{"compound": "rock-salt GaTe", "space_group": "Fm-3m", "method": "r²SCAN", "occupied Te 5p band centre relative to E_F [eV]": -3.38}
{"compound": "GaSnS₂ (gallium tin sulfide)", "space_group": "I4/mcm", "method": "r²SCAN", "occupied Sn 5p band centre relative to E_F [eV]": -4.34, "3p orbital population per S atom (occupied states)": 4.5, "occupied S 3p band centre relative to E_F [eV]": -5.14}
{"compound": "La₂PBr₂", "space_group": "P3̄m1", "method": "r2SCAN+rVV10", "occupied Br 4p band centre relative to E_F [eV]": -4.67}
{"compound": "La₆P₂Te₃Se", "space_group": "C2/m", "method": "r2SCAN+rVV10", "occupied Te 5s band centre relative to E_F [eV]": -11.92, "5p orbital population per Te atom (occupied states)": 4.4, "occupied Te 5p band centre relative to E_F [eV]": -3.61, "4p orbital population per Se atom (occupied states)": 4.5, "occupied Se 4p band centre relative to E_F [eV]": -4.41}
{"compound": "Sr-In-Bi compound Sr₂In₃Bi₂", "space_group": "C2/m", "method": "r2SCAN+rVV10", "occupied Bi 6p band centre relative to E_F [eV]": -2.57}
{"compound": "BaAg2AlTe4", "space_group": "I-42m", "method": "r2SCAN+rVV10", "occupied Te 5s band centre relative to E_F [eV]": -10.87, "5p orbital population per Te atom (occupied states)": 4.7, "occupied Te 5p band centre relative to E_F [eV]": -2.27}
{"compound": "AuGaTe2", "space_group": "Ibam", "method": "r2SCAN+rVV10", "occupied Te 5s band centre relative to E_F [eV]": -11.20, "5p orbital population per Te atom (occupied states)": 4.2, "occupied Te 5p band centre relative to E_F [eV]": -2.87}
{"compound": "La₆Sb₂As₃Se", "space_group": "C2/m", "method": "r2SCAN+rVV10", "occupied Se 4p band centre relative to E_F [eV]": -3.86}